r²SCAN run on Cu2ScAlSe4 [Fmm2] finished: directionally averaged hole effective mass (harmonic mean) = 1.024 m_e
HSEsol run on Au2AgZn4 [R-3m], (10-11) slab, 3.7 Å film finished: D(E) averaged from about 0.2 eV below to about 0.2 eV above EF = 0.249 states/eV per atom
PBEsol run on ordered Cs0.5Na0.5MgSb [P4mm], v_{Na}⁰ defect, 24-atom cell, from the pure elements finished: formation energy = 1.32 eV
HSEsol run on Ba2Au5As3 [P-4m2], Au_{Ba}⁰ defect, 30-atom cell finished: D(E) averaged from about 0.4 eV below to about 0.4 eV above EF = 0.228 states/eV per atom
BEEF-vdW run on Mo2ZnO4 [P-1], v_{Zn}⁰ defect, 42-atom cell finished: D(E) averaged from about 0.4 eV below to about 0.4 eV above EF = 0.345 states/eV per atom
optB88-vdW run on NpSi3 [P4/mmm], Ti_{Np} defect, 1 in 8 finished: D(E) averaged from about 0.4 eV below to about 0.4 eV above EF = 1.069 states/eV per atom, spin polarization around the Fermi energy = 9.45 %, net spin magnetisation per cell = 2.916 μB, maximum spin magnetic moment on a single atom = 2.589 μB
r²SCAN+SOC run on In6Al7 [R-3m], v_{Al}⁰ defect (6-fold site), 26-atom cell finished: D(E) averaged from about 0.4 eV below to about 0.4 eV above EF = 0.391 states/eV per atom
r²SCAN run on KInO2 [R-3m], Si substituting for In, 1 in 7 finished: theoretical largest gap near EF = 2.581 eV, theoretical HOMO-LUMO gap = 0.000 eV
PBEsol run on TiBi4 [P4/mcc], (101) slab, 8.9 Å film finished: work function = 4.16 eV
HSE06 run on Ba2HfS2Se2 [I4/mmm], (100) slab, 7.4 Å film finished: theoretical band gap = 1.67 eV
HSEsol run on Ti2WMoTe8 [Pmm2], Cr substituting for Mo, 1 in 4 finished: net spin magnetisation per cell = 3.665 μB, maximum spin magnetic moment on a single atom = 3.389 μB
optPBE-vdW run on ordered CdS0.6Te0.4 [R3m], (11-20) slab, 6.4 Å film finished: E_vac − E_VBM = 5.71 eV
HISS run on BaZnIn3 [I4mm], Hg_{Zn} defect, 1 in 5 finished: D(E) averaged from about 0.4 eV below to about 0.4 eV above EF = 0.290 states/eV per atom
WC run on NiCu2Al2, (0001)-oriented slab, about 10 Å thick (on the ordered crystal's own axes), with Mn for the outermost Al finished: net spin moment = 1.47 μ_B/atom
r²SCAN run on double perovskite Sr2CoNbO6 [Fm-3m], Sr_{Nb}⁰ defect, 40-atom cell finished: mean outward relaxation of the nearest neighbours around the defect = 0.255 Å, largest displacement magnitude among host-lattice atoms = 0.475 Å
r²SCAN run on Nb2Cr3Si [P6_3/mmc] finished: ΔHf = -0.24 eV per atom